DFT results

Formula & Space group & Functional & Result \\
\hline
ZnSe & P6222 & phonons at Γ and the response to a field (r2SCAN+rVV10) & static permittivity, as AMSET was given it 14.9; polar phonon's effective energy 24 meV \\
ordered ZnSe$_{0.5}$S$_{0.5}$ & P$\bar{4}$m2, tetragonal & PBEsol, with the gap widened to HSE06's & electronic permittivity with the gap widened to HSE06's 5.7; static permittivity with the gap widened to HSE06's 9.1 \\
Zr2PTe & R3m & DFT (r2SCAN) & bulk modulus 108 GPa \\
Sr$_5$(AsO$_4$)$_3$F & P6$_3$/m, hexagonal & DFT (r2SCAN) & density-of-states mass of the electrons 0.47 mₑ; density-of-states mass of the holes 12.22 mₑ; electrons' least distance to the next band, among the states near their edge 1.49 eV; electron mass in the lightest direction 0.46 mₑ; electron mass in the heaviest direction 0.50 mₑ; distance from the electrons' edge to the other spin's 0.00 eV \\
TlZn$_3$GaO$_6$ & R3m, rhombohedral & Boltzmann equation in r2SCAN & share of the lattice thermal conductivity that is tunnelling between modes at 300 K by the Boltzmann equation in r2SCAN 2.00 %; ratio of the best direction's lattice thermal conductivity to the worst's at 300 K by the Boltzmann equation in r2SCAN 1.98; lattice thermal conductivity in its worst direction at 300 K by the Boltzmann equation in r2SCAN 9.97 W/(m K); mean width of the phonons, as a share of their frequency, at 300 K by the Boltzmann equation in r2SCAN 1.60 %; mean lattice thermal conductivity at 300 K by the Boltzmann equation in r2SCAN 16.46 W/(m K); mean lattice thermal conductivity in r2SCAN at 300 K in grains of 20 nm 4.57 W/(m K) \\
MgAg$_3$Al & P2$_1$/c, monoclinic & G₀W₀@r2SCAN & lifetime of electrons at 2 eV by G0W0 16.9 fs; inelastic mean free path of electrons at 2 eV by G0W0 10.2 nm; inelastic mean free path of electrons at 5 eV by G0W0 2.4 nm; lifetime of holes at 2 eV by G0W0 10.7 fs; inelastic mean free path of holes at 2 eV by G0W0 9.7 nm \\
ThSi2-type YSi$_2$ & - & DFT (r2SCAN) & redness a* less yellowness b* -7.9 \\
RbCu$_5$V$_3$O$_{13}$ & P$\bar{1}$, triclinic & r2SCAN+U & calculated least direct gap 1.85 eV \\